Simulation summary

crystal & theory & areal energy density of the interface [J/m^2] \\
\hline
zirconium digermanide/In₂AsP(110) interface & r2SCAN & 0.57 \\
scandium antimonide/3C-SiC(110) interface & r2SCAN & 2.45 \\
titanium aluminide/H-terminated diamond(111) interface & r2SCAN & 0.72 \\
Zr₅Te₄/6H-SiC(0001̄) interface & r2SCAN & 1.75 \\